First-principles data

Task: estimate the r2SCAN meta-GGA result for hexagonal CoIn3Sc8 (P63mc, #186).
Answer: Sc 3d projected DOS at the Fermi level (states/eV per Sc atom) 0.24, Co 3d projected DOS at the Fermi level (states/eV per Co atom) 0.11, In 5s projected DOS at the Fermi level (states/eV per In atom) 0.004 and In 5p projected DOS at the Fermi level (states/eV per In atom) 0.065

Q: What does r2SCAN meta-GGA give for trigonal copper indium disulfide (P3m1, #156)?
A: The Cu 3d projected DOS at the Fermi level (states/eV per Cu atom) is 0.17, the In 5s projected DOS at the Fermi level (states/eV per In atom) is 0.026, the In 5p projected DOS at the Fermi level (states/eV per In atom) is 0.009 and the S 3p projected DOS at the Fermi level (states/eV per S atom) is 0.089.

Task: estimate the r2SCAN meta-GGA result for orthorhombic Pt4Rh5Zn (Pmmm, #47).
Answer: Rh 4d projected DOS at the Fermi level (states/eV per Rh atom) 1.78, Pt 5d projected DOS at the Fermi level (states/eV per Pt atom) 1.31 and Zn 3d projected DOS at the Fermi level (states/eV per Zn atom) 0.032

Task: estimate the r2SCAN meta-GGA result for orthorhombic InN2Sr2 (Cmce, #64).
Answer: Sr 4d projected DOS at the Fermi level (states/eV per Sr atom) 0.14, In 5s projected DOS at the Fermi level (states/eV per In atom) 0.058, In 5p projected DOS at the Fermi level (states/eV per In atom) 0.28 and N 2p projected DOS at the Fermi level (states/eV per N atom) 0.60

Task: estimate the r2SCAN meta-GGA result for orthorhombic AlCaIr2La (Imm2, #44).
Answer: Ca 3d projected DOS at the Fermi level (states/eV per Ca atom) 0.17, La 5d projected DOS at the Fermi level (states/eV per La atom) 0.66, La 4f projected DOS at the Fermi level (states/eV per La atom) 0.080, Ir 5d projected DOS at the Fermi level (states/eV per Ir atom) 0.36 and Al 3p projected DOS at the Fermi level (states/eV per Al atom) 0.51

Q: What does r2SCAN meta-GGA give for orthorhombic Co5Ir6V (Immm, #71)?
A: The V 3d projected DOS at the Fermi level (states/eV per V atom) is 0.59, the Co 3d projected DOS at the Fermi level (states/eV per Co atom) is 0.70 and the Ir 5d projected DOS at the Fermi level (states/eV per Ir atom) is 0.70.

Task: estimate the r2SCAN meta-GGA result for orthorhombic Ge12La4Ni3 (Pmm2, #25).
Answer: La 5d projected DOS at the Fermi level (states/eV per La atom) 0.41, La 4f projected DOS at the Fermi level (states/eV per La atom) 0.059, Ni 3d projected DOS at the Fermi level (states/eV per Ni atom) 0.32, Ge 4s projected DOS at the Fermi level (states/eV per Ge atom) 0.020 and Ge 4p projected DOS at the Fermi level (states/eV per Ge atom) 0.18

Q: What does r2SCAN meta-GGA give for Y3Co2In (P4/mmm)?
A: The Y 4d projected DOS at the Fermi level (states/eV per Y atom) is 0.44, the Co 3d projected DOS at the Fermi level (states/eV per Co atom) is 0.22, the In 5s projected DOS at the Fermi level (states/eV per In atom) is 0.018 and the In 5p projected DOS at the Fermi level (states/eV per In atom) is 0.35.

Task: estimate the r2SCAN meta-GGA result for orthorhombic TiZr (Amm2, #38).
Answer: Zr 4d projected DOS at the Fermi level (states/eV per Zr atom) 0.70 and Ti 3d projected DOS at the Fermi level (states/eV per Ti atom) 0.77

Q: What does r2SCAN meta-GGA give for LaAuZn3 (I4mm)?
A: The La 5d projected DOS at the Fermi level (states/eV per La atom) is 1.50, the La 4f projected DOS at the Fermi level (states/eV per La atom) is 0.15, the Au 5d projected DOS at the Fermi level (states/eV per Au atom) is 0.095 and the Zn 3d projected DOS at the Fermi level (states/eV per Zn atom) is 0.010.

Q: What does r2SCAN meta-GGA give for monoclinic AlAuPd4 (C2/m, #12)?
A: The Pd 4d projected DOS at the Fermi level (states/eV per Pd atom) is 0.33, the Au 5d projected DOS at the Fermi level (states/eV per Au atom) is 0.13 and the Al 3p projected DOS at the Fermi level (states/eV per Al atom) is 0.27.

Task: estimate the r2SCAN meta-GGA result for Ca3Cu8Sn4 (P63mc).
Answer: Ca 3d projected DOS at the Fermi level (states/eV per Ca atom) 0.37, Cu 3d projected DOS at the Fermi level (states/eV per Cu atom) 0.11, Sn 5s projected DOS at the Fermi level (states/eV per Sn atom) 0.032 and Sn 5p projected DOS at the Fermi level (states/eV per Sn atom) 0.57

Task: estimate the r2SCAN meta-GGA result for monoclinic Pd2Zn5 (C2/c, #15).
Answer: Pd 4d projected DOS at the Fermi level (states/eV per Pd atom) 0.17 and Zn 3d projected DOS at the Fermi level (states/eV per Zn atom) 0.007

Task: estimate the r2SCAN meta-GGA result for monoclinic Ga2In12Sn5 (C2/m, #12).
Answer: In 5s projected DOS at the Fermi level (states/eV per In atom) 0.13, In 5p projected DOS at the Fermi level (states/eV per In atom) 0.32, Ga 4s projected DOS at the Fermi level (states/eV per Ga atom) 0.096, Ga 4p projected DOS at the Fermi level (states/eV per Ga atom) 0.27, Sn 5s projected DOS at the Fermi level (states/eV per Sn atom) 0.083 and Sn 5p projected DOS at the Fermi level (states/eV per Sn atom) 0.42

Q: What does r2SCAN meta-GGA give for rhombohedral SSnTi2 (R3m, #160)?
A: The Ti 3d projected DOS at the Fermi level (states/eV per Ti atom) is 0.96, the Sn 5s projected DOS at the Fermi level (states/eV per Sn atom) is 0.020, the Sn 5p projected DOS at the Fermi level (states/eV per Sn atom) is 0.23 and the S 3p projected DOS at the Fermi level (states/eV per S atom) is 0.049.

Task: estimate the r2SCAN meta-GGA result for monoclinic Pt2Sn2Sr (P21/m, #11).
Answer: Sr 4d projected DOS at the Fermi level (states/eV per Sr atom) 0.37, Pt 5d projected DOS at the Fermi level (states/eV per Pt atom) 0.24, Sn 5s projected DOS at the Fermi level (states/eV per Sn atom) 0.047 and Sn 5p projected DOS at the Fermi level (states/eV per Sn atom) 0.42

Q: What does r2SCAN meta-GGA give for BaAu4Al8Si (P4mm)?
A: The Ba 5d projected DOS at the Fermi level (states/eV per Ba atom) is 0.42, the Au 5d projected DOS at the Fermi level (states/eV per Au atom) is 0.051, the Al 3p projected DOS at the Fermi level (states/eV per Al atom) is 0.24 and the Si 3p projected DOS at the Fermi level (states/eV per Si atom) is 0.25.

Q: What does r2SCAN meta-GGA give for MgRuGe (Pnma)?
A: The Ru 4d projected DOS at the Fermi level (states/eV per Ru atom) is 0.73, the Ge 4s projected DOS at the Fermi level (states/eV per Ge atom) is 0.050 and the Ge 4p projected DOS at the Fermi level (states/eV per Ge atom) is 0.26.

Q: What does r2SCAN meta-GGA give for CaScB12 (P4/mmm)?
A: The Ca 3d projected DOS at the Fermi level (states/eV per Ca atom) is 0.057, the Sc 3d projected DOS at the Fermi level (states/eV per Sc atom) is 0.86 and the B 2p projected DOS at the Fermi level (states/eV per B atom) is 0.034.

Q: What does r2SCAN+rVV10 give for orthorhombic STe2Y (Cmcm, #63)?
A: The Y 4d projected DOS at the Fermi level (states/eV per Y atom) is 0.031, the Te 5s projected DOS at the Fermi level (states/eV per Te atom) is 0.028, the Te 5p projected DOS at the Fermi level (states/eV per Te atom) is 0.24 and the S 3p projected DOS at the Fermi level (states/eV per S atom) is 0.014.

Q: What does r2SCAN meta-GGA give for monoclinic CoPt2Rh6 (C2/m, #12)?
A: The Co 3d projected DOS at the Fermi level (states/eV per Co atom) is 1.06, the Rh 4d projected DOS at the Fermi level (states/eV per Rh atom) is 1.23 and the Pt 5d projected DOS at the Fermi level (states/eV per Pt atom) is 0.94.

Q: What does r2SCAN+rVV10 give for monoclinic Pd2Te3V (P21/m, #11)?
A: The Pd 4d projected DOS at the Fermi level (states/eV per Pd atom) is 0.35, the V 3d projected DOS at the Fermi level (states/eV per V atom) is 0.85, the Te 5s projected DOS at the Fermi level (states/eV per Te atom) is 0.008 and the Te 5p projected DOS at the Fermi level (states/eV per Te atom) is 0.47.

Task: estimate the r2SCAN+U result for tetragonal MnNbO4 (I-4m2, #119).
Answer: Mn 3d projected DOS at the Fermi level (states/eV per Mn atom) 0.058, Nb 4d projected DOS at the Fermi level (states/eV per Nb atom) 0.004 and O 2p projected DOS at the Fermi level (states/eV per O atom) 0.022

Q: What does r2SCAN meta-GGA give for tetragonal Pd2ScZr (P4/mmm, #123)?
A: The Sc 3d projected DOS at the Fermi level (states/eV per Sc atom) is 0.83, the Zr 4d projected DOS at the Fermi level (states/eV per Zr atom) is 1.45 and the Pd 4d projected DOS at the Fermi level (states/eV per Pd atom) is 0.27.